Formula  Case  Functional  d(Ni_ads–Si_surf), shortest [Å]  Shortest Ni-Ni bond length at the adsorbate/surface interface [Å]  Largest C-C bond length inside the adsorbate [Å]  d_max(Ni-C) within the adsorbate [Å]
Ni(EtCp) adsorbed on Ni/Si-terminated NiSi(111) precovered with 1.3 (EtCp) per nm²  supercell area of 1.54 nm²  rev-vdW-DF2  2.28  2.67  1.53  2.20